Simulation summary

Compound  System  Functional  Remark  Result
gas-phase electron-impact dissociative ionization e + AgCl(PH3) → Ag(PH3)⁺ + Cl + 2e  -  CCSD(T)//ωB97X-D3(BJ)  not checked against measurements  thermochemical threshold energy at 0 K 10.16 eV
free-standing 2H-MoS2 monolayer with Al at the Mo site  -  r2SCAN+rVV10  -  most stable charge with Fermi level in mid gap 0.00 e
substrate-free HfO2 film 5 cation layers thick, cut parallel to the (111) plane of the cubic Fm-3m crystal  clean slab with symmetry constraints  r2SCAN+rVV10  the same calculation in HSE06 missed its lab check; keeps its phase only while its symmetry is held; the k-mesh can miss a band edge  ionisation energy (from the bulk band edge, mean of both faces) 7.20 eV
atomic H adsorbed on bare diamond(100), with symmetric dimers (2×1)  at an adsorbate coverage of 0.99 per square nanometre  ωB97M-V//r2SCAN+rVV10  the same calculation in r2SCAN+rVV10 missed its lab check  adsorption energy (negative if bound) -3.90 eV; adsorption energy (against half a free H2 molecule) -1.54 eV